First-principles data

amorphous In-Ga-Zn-O (In:Ga:Zn = 4:1:1), 48 In atoms, pristine, quenched model 6 by r2SCAN meta-GGA (remark: such values missed their lab check, which had only other elements; a learned potential made the glass) -> mean absolute C_Q(¹¹⁵In) (all sites) 213 MHz, mean abs(C_Q) of ¹¹⁵In (18 sites, In–O CN = 5) 254 MHz, mean abs(C_Q) of ¹¹⁵In (27 sites, In–O CN = 6) 183 MHz